Calculated properties

- Ta4NiAl (P4/mcc, no. 124), (102) facet, without spin polarization: r2SCAN specific surface energy 2.91 J m⁻²
- K3Ge3N5 (P-1, no. 2): r2SCAN mean atomic volume 15.7 Å^3/atom
- Li2Fe3F8 (C2/m, no. 12), wavelength: 193: HSE06 with independent particles HSE06 absorption coefficient at 193 nm 0.6 per μm, independent-particle optical dielectric constant from the HSE06 band structure 2.12, HSE06 Abbe number 42.3
- beta-Ti3Au: r2SCAN transport spin polarization (negative if minority spins dominate) 0.00 %, smallest principal value of the plasma frequency tensor 2.56 eV, plasma frequency maximized over polarization directions 2.56 eV, resistivity × mean free path (ρλ) 17.5 10⁻¹⁶ Ω m², ρ × λ (best axis) 17.5 10⁻¹⁶ Ω m², worst-axis ρλ product 17.5 10⁻¹⁶ Ω m²